DFT results

- GeSc2Te4 in C2/m: GGA-PBEsol net moment 0.0 μB per atom
- CuInMg2Se4 in I-42m: HSE calculated band gap 1.9 eV
- B2Nb3 (221) surface in P4/mbm: r²SCAN surface energy 3.2 J/m²
- MnPt4 (121) surface in I4/m: RPBE adsorption energy of H by RPBE -0.40 eV, adsorption energy of OH by RPBE 0.47 eV, adsorption energy of H less that of OH by RPBE -0.87 eV
- Ni3Si2 in Cmcm, oxygen interstitial: r²SCAN (remark: with the framework broken) binding energy of one added O atom 0.75 eV
- Mn2Pd3 (010) surface in Cmmm: r²SCAN surface energy 1.7 J/m²
- Ag2GeHgS2Se2 in C2, vanadium at the germanium position: the study of a defect (r²SCAN+rVV10, against HSE06's band edges) defect's formation energy in mid-gap, under the growth that favours it 0.76 eV
- Sr2CaTi3O9 in P4/mmm: DD-RSH-CAM with spin-orbit coupling calculated excess of the least direct gap over the band gap by DD-RSH-CAM 0.48 eV
- AgBiOSe in P4/nmm: r²SCAN+rVV10 energy of formation -0.8 eV per atom
- AlNi2Tb in P6_3/mmc: r²SCAN volume 16 Å³ per atom
- AlSiTe in R-3m: r²SCAN, without spin-orbit coupling, at 300 K density-of-states mass of the electrons 2.46 mₑ, density-of-states mass of the holes 0.79 mₑ
- ordered AuIn0.5Al0.5O2 in P-3m1: G0W0 with spin-orbit coupling calculated band gap 1.2 eV